First-principles data

Calculations on clean RhSi(010) surface (MnP-type structure) ((1×1) slab) with LAK + Boltzmann transport (remark: the same calculation in r2SCAN missed its lab check on pure metals) yield a diffuseness 1 - p of electron scattering (share of drift momentum lost, 0 if specular) of 0.702, an added resistivity times thickness per surface of a thick film (averaged over current directions) of 142.43 μΩ cm nm, an added resistivity times thickness per surface of a thick film (current along [100]) of 233.71 μΩ cm nm, an added resistivity times thickness per surface of a thick film (current along [001]) of 50.93 μΩ cm nm, a diffuseness 1 - p of electron scattering (share of drift momentum lost, 0 if specular) (before relaxation) of 0.782 and an added resistivity times thickness per surface of a thick film (if it were fully diffuse) of 202.76 μΩ cm nm.

With LAK + Boltzmann transport, we obtain for clean RuSi(110) surface (CsCl-type structure) (in-plane cell area 96 Å²) (remark: the same calculation in r2SCAN missed its lab check on pure metals) a diffuseness 1 - p of electron scattering (share of drift momentum lost, 0 if specular) of 0.292, an added resistivity times thickness per surface of a thick film (averaged over current directions) of 9.42 μΩ cm nm, an added resistivity times thickness per surface of a thick film (current along [001]) of 4.86 μΩ cm nm, an added resistivity times thickness per surface of a thick film (current along [1-10]) of 14.09 μΩ cm nm, a diffuseness 1 - p of electron scattering (share of drift momentum lost, 0 if specular) (before relaxation) of 0.358 and an added resistivity times thickness per surface of a thick film (if it were fully diffuse) of 32.32 μΩ cm nm.